Computed values

* ordered Mg0.5Cd0.5SiP2 in I-4, (001) in-plane biaxial strain of -1.2%: HSE06 volume 20.8 Å3/atom
* SrHfSe3 in P-1, lattice fixed to that of BaHfSe3: HSE06 computed Eg^dir 1.270 eV